First-principles data

At the RPBE level, FeB-type LaCu (remark: −0.74 eV on another face) shows a RPBE-calculated hydrogen adsorption energy ΔE_H* of -0.448 eV.
At the RPBE level, a (001)-oriented surface of Sc2Zr2Co2In5 (P2/m, no. 10) shows a RPBE-calculated hydrogen adsorption energy ΔE_H* of -0.54 eV, a RPBE-calculated nitrogen adsorption energy ΔE_N* of -0.55 eV and a ΔE_H* − ΔE_N* (RPBE) of 0.01 eV.
At the RPBE level, Tb3Cu2Ge4 (C2/m, no. 12) (remark: −0.85 eV and −0.76 eV on other faces) shows a RPBE-calculated hydrogen adsorption energy ΔE_H* of -0.25 eV.
At the RPBE level, a (010)-oriented surface of CuNiSe2 (P-1, no. 2) shows a RPBE-calculated hydrogen adsorption energy ΔE_H* of -0.06 eV.